First-principles data

We ran r²SCAN+rVV10 on SiBr₄ on a free-standing MoS₂ monolayer (associative (non-dissociative) adsorption at 0.72 nm⁻²) and found that its shortest nonbonded distance from Br of the adsorbed species to S of the substrate surface is 3.70 Å and its largest change in Br-Si bond length on adsorption is 0.002 Å.